DFT results

## aqueous [In(C4H4O5)(H2O)3]⁺, octahedral, singlet, ligand bound by 1 alcohol OH and 2 carboxyl O, protonated at coordinated alcohol O; ligand, in any protonation state: L-malate
ωB97M-V/SMD//B3LYP-D4 with no outer waters results
IAO charge on In: 1.67 e
intrinsic atomic orbital charge on the L-malate ligand: -1.26 e
⟨q_IAO⟩ of the H₂O ligands: 0.20 e
partial charge on the most positive H atom from intrinsic atomic orbital analysis: 0.449 e

## aqueous [In(C6H4O2)(H2O)4]⁺, octahedral, singlet, ligand bound by 2 phenolic O; ligand, in any protonation state: catecholate
ωB97M-V/SMD//B3LYP-D4 with no outer waters results
IAO charge on In: 1.65 e
intrinsic atomic orbital charge on the catecholate ligand: -1.35 e
⟨q_IAO⟩ of the H₂O ligands: 0.18 e
partial charge on the most positive H atom from intrinsic atomic orbital analysis: 0.446 e